Computed values

compound  theory  remark  energy difference between substitutional Ti and the most stable state of Ti there [eV]  energy difference between the substitutional Ti–vacancy pair on Mo sites and the most stable state of Ti there [eV]
Ti diffusion in bulk Mo  r²SCAN  this method missed its lab check  0.00  3.07